Calculated properties

compound & space group & theory & result \\
\hline
trigonal PdTeS & No. 156 & HSE06 & calculated band gap with spin-orbit coupling 0.00 eV \\
monoclinic Sr2ZnO6H6 & No. 14 & r²SCAN & electron density of states mass 0.41 m_e; effective density of conduction states at 300 K 6.7e+18 per cm³; distance to the next conduction band 2.33 eV; hole mass 5.4 m_e; hole density of states mass 5.4 m_e; effective density of valence states at 300 K 3.1e+20 per cm³ \\
hexagonal Co5W & No. 189 & r²SCAN & nearest neighbours (Co–Co) 2.47 Å; nearest neighbours (W–Co) 2.53 Å \\
orthorhombic TiHfO4 & No. 18 & r²SCAN & elastic constant (C11) 318 GPa; elastic constant (C12) 179 GPa; elastic constant (C13) 185 GPa; elastic constant (C22) 354 GPa; elastic constant (C23) 132 GPa; elastic constant (C33) 312 GPa \\
monoclinic AlCa3Si3 & No. 12 & r²SCAN & formation energy -0.51 eV per atom \\
La2ScZrSb4 & P2/m & r2SCAN+rVV10 & states at Fermi level with spin-orbit coupling 0.32 per eV per atom \\
BaNi2SbAs & I4mm & r²SCAN & colour CIELAB (L*) 66; colour CIELAB (a*) 2; colour CIELAB (b*) 9; colour CIELAB (C*) 9 \\
Cs2MnVBr6 & Fm-3m & r2SCAN+U+rVV10 shifted to the HSE06 gap & onset of direct absorption at 10 per μm 4.96 eV; direct absorption at 589 nm 0.00 per μm; efficiency of an ideal solar cell 0.5 μm thick by direct absorption 0.2 % \\
trigonal MoNpTlO6 & No. 163 & r2SCAN shifted to the HSE06 gap & refractive index at 589 nm (across c) 2.37; refractive index at 589 nm (along c) 2.11 \\
AgPSe2 & P212121 & r2SCAN+rVV10 & distance to the next valence band 0.00 eV \\
monoclinic SnSc6Se3S2 & No. 12 & r²SCAN & states at the Fermi level per eV per atom of its element (Sc 3d) 0.69; states at the Fermi level per eV per atom of its element (Sn 5s) 0.004; states at the Fermi level per eV per atom of its element (Sn 5p) 0.13; states at the Fermi level per eV per atom of its element (Se 4p) 0.052; states at the Fermi level per eV per atom of its element (S 3p) 0.030 \\
monoclinic Au3Mg9Y & No. 12 & r²SCAN & shear modulus 29.1 GPa; Young's modulus 75.6 GPa; Poisson ratio 0.30; density 5.58 g/cm³; hydrostatic bulk modulus 62.2 GPa; universal anisotropy index 0.61 \\
V3OF11 & P-1 & r2SCAN+U+rVV10 & mean Bader basin volume (V) 6.5 Å³; mean Bader basin volume (O) 13.5 Å³; mean Bader basin volume (F) 13.6 Å³ \\
monoclinic Cs6H5Br & No. 12 & r2SCAN+rVV10 & field gradient Vzz (Br) -0.33 ×10²¹ V/m²; field gradient's asymmetry (Br) 0.75; quadrupole coupling size (Br) 2.49 MHz; highest NQR line (Br) 1.36 MHz \\
rhombohedral Al9Zn3S16 & No. 160 & r²SCAN & volume 18.0 Å³ per atom \\
hexagonal Sn2CoTa6 & No. 189 & r²SCAN & field gradient Vzz (Co) -1.61 ×10²¹ V/m²; field gradient's asymmetry (Co) 0.00; quadrupole coupling size (Co) 16.3 MHz; highest NQR line (Co) 3.50 MHz; field gradient Vzz (Sn) 9.11 ×10²¹ V/m²; field gradient's asymmetry (Sn) 0.00 \\